Computed values

Ir₅Pt₃ in P4/mmm, No. 123 (at 5 GPa) was studied in r²SCAN+SOC, where its mean atomic volume equals 14 Å^3/atom.